DFT results

monoclinic ScTl2P2S7 (C2); r2SCAN+rVV10; Tl 6s orbital occupancy per atom: 1.9; occupied Tl 6s band center relative to the valence band maximum: -3.76 eV; Tl 6p orbital occupancy per atom: 0.8; Sc 3d orbital occupancy per atom: 1.6; P 3p orbital occupancy per atom: 2.9; S 3p orbital occupancy per atom: 4.6
LaCoZn2 (R3m); r²SCAN; Zn 3d orbital occupancy per atom: 9.9; band center ε_3d − E_F of occupied Zn states: -7.46 eV
BaSc2Pd9 (R-3m); r²SCAN; Ba 5p orbital occupancy per atom: 5.9; band center ε_5p − E_F of occupied Ba states: -12.95 eV; Sc 3d orbital occupancy per atom: 1.6; band center ε_3d − E_F of occupied Sc states: -2.51 eV; Pd 4d orbital occupancy per atom: 9.4; band center ε_4d − E_F of occupied Pd states: -2.78 eV
SrNiSi (P213); r²SCAN; Ni 3d orbital occupancy per atom: 9.0; band center ε_3d − E_F of occupied Ni states: -2.01 eV; Si 3p orbital occupancy per atom: 3.5; band center ε_3p − E_F of occupied Si states: -2.58 eV